formula, symmetry, theory, remark, mixing enthalpy with respect to R-3m Cs2CdSe2O6 and R-3m Cs2CdS2O6 [meV/atom]
Cs2CdSeSO6, R3m, DFT (LDA), doubtful: it includes the strain energy of another functional's geometry, 1.923